Q: What does mBEEF give for NiCoSe3 (Cmc21, #36) (remark: doubtful: it includes the strain energy of another functional's geometry)?
A: The formation energy is -0.17 eV per atom.

Task: estimate the SevenNet-0 (machine-learned potential) result for CuSiF6 (copper fluorosilicate) (P-31c, #163).
Answer: stiffness matrix element C11 66.84 GPa, stiffness matrix element C12 23.92 GPa, stiffness matrix element C13 22.59 GPa, stiffness matrix element C33 108.5 GPa and stiffness matrix element C44 -32.79 GPa

Q: What does LDA give for TaMoCo (I4mm, #107)?
A: The total magnetic moment per atom is 0.33 μB/atom.

Task: estimate the SCAN result for CaAgAs (P63mc) (remark: doubtful: this method may have relaxed the cell to another structure than the given one).
Answer: calculated band-gap energy 0.00 eV